Simulation summary

## monoclinic LiNb3O8 (space group P21/c, no. 14), hole carriers
HSE06 with spin–orbit coupling results
Seebeck coefficient at 900 K and a carrier concentration of 1e+18 cm⁻³: 818 uV/K
Seebeck coefficient at 900 K and a carrier concentration of 1e+19 cm⁻³: 620 uV/K
Seebeck coefficient at 900 K and a carrier concentration of 1e+20 cm⁻³: 422 uV/K
Seebeck coefficient at 900 K and a carrier concentration of 1e+21 cm⁻³: 227 uV/K

## tetragonal Ca2GeB2O7 (space group P-421m, no. 113), mobile electrons
r2SCAN with spin–orbit coupling results
Seebeck coefficient at 900 K and a carrier concentration of 1e+18 cm⁻³: -577 uV/K
Seebeck coefficient at 900 K and a carrier concentration of 1e+19 cm⁻³: -380 uV/K
Seebeck coefficient at 900 K and a carrier concentration of 1e+20 cm⁻³: -194 uV/K
Seebeck coefficient at 900 K and a carrier concentration of 1e+21 cm⁻³: -70 uV/K

## monoclinic Sr2ScF7 (space group P21/c, no. 14)
DFT (r2SCAN) results
static k value: 8.6

## triclinic CuC10N4H4S4Cl2 (space group P-1, no. 2)
r2SCAN+rVV10 results
remark: may be too low, without LO-TO splitting
phonon cut-off frequency ν_max: 3234 1/cm